First-principles data

Crystal & Case & Theory & Maximum Cl-Ta-S angle [deg] \\
\hline
gaseous TaCl4(SMe)⁻ & doublet, anion of: tetrachloro(methanethiolato)tantalum & ωB97X-D3(BJ) & 115 \\